Computed values

formula  symmetry  case  functional  result
As1 B1 Si2(1 1 0) surface  I-42d  slab thickness = 9.0 Å  TASK  electron work function 4.5 eV
Ca9Sn3O2 (calcium tin oxide)  P-3m1  substitutional Ga impurity at the Sn site (GaSn) (site 2 of 2), 1 out of 6  r2SCAN meta-GGA  net magnetic moment of the simulation cell (spin only) 1 Bohr magnetons; maximum site-projected spin moment 0.109 Bohr magnetons
Nb1 S1 Se7 W3  Pm  neutral Se antisite on the W site (SeW) (site 2 of 3), calculated in a cell of 24 atoms  r2SCAN meta-GGA  near-Fermi-level density of states (DOS, window half-width ≈ 0.4 eV) 0.442 states/eV per atom
Y2CoZn intermetallic  P4/mmm  (1 1 0) face, slab thickness = 9.6 Å  BLYP  net magnetic moment μ 0.0 μ_B/atom
ZrRh8Sb2 (zirconium rhodium antimonide)  Immm  -  r2SCAN+SOC  near-Fermi-level density of states (DOS, window half-width ≈ 0.4 eV) 0.752 states/eV per atom
Zr2S3 (zirconium sulfide)  R-3  substitutional Hf impurity at the Zr site (HfZr) (site 2 of 3), 1 out of 16  r2SCAN meta-GGA  near-Fermi-level density of states (DOS, window half-width ≈ 0.4 eV) 0.412 states/eV per atom
Eu2 O2 S1(11-20) surface  P-3m1  slab thickness = 3.8 Å  GGA-PBEsol  mean nearest-neighbor separation 2.281 Å; film thickness measured between the outermost atomic centers 2.022 Å; min. internuclear distance 2.151 Å
ZrTi5 intermetallic  P-62m  (10-10) face, slab thickness = 17.7 Å  DFT-LDA  near-Fermi-level density of states (DOS, window half-width ≈ 0.2 eV) 1.441 states/eV per atom